PBE run on KLaRu2O6 (Amm2) finished: average volume per atom = 13 Å3/atom
PBE+D3(BJ) run on In4GaBi5 (R3m), +1.5% (0001) biaxial strain finished: average volume per atom = 38 Å3/atom